DFT results

Q: What does DFT-r2SCAN give for La₃MgIn₂ in P-3m1?
A: The DOS at the Fermi level is 0.72 per eV per atom.

Q: What does DFT-r2SCAN give for BaSr2Ga2Si2 in Immm?
A: The principal EFG component Vzz at the Si site is 1.80 ×10²¹ V/m² and the EFG asymmetry parameter η at the Si site is 0.63.